Simulation summary

Compound  Symmetry  Method  Shear elastic modulus [GPa]  Modulus of elasticity [GPa]  Poisson ratio  Mass per unit volume [g/cm^3]  Hydrostatic bulk modulus [GPa]  AU
trigonal Fe4NbTi  P-3m1, no. 164  r2SCAN  90.9  228  0.25  7.45  154  0.12